First-principles data

Crystal & Case & Functional & Shortest bond from adsorbate F to surface Mg [Å] & Shortest bond from adsorbate H to surface O [Å] & Shortest H···F hydrogen-bond distance (surface O-H donor) [Å] \\
\hline
HF on clean MgO(100) & coverage 0.71 per nm², reacted: split into F (on Mg) and H (on O), 1 F-H bond opened & r2SCAN+rVV10 & 1.94 & 1.04 & 1.39 \\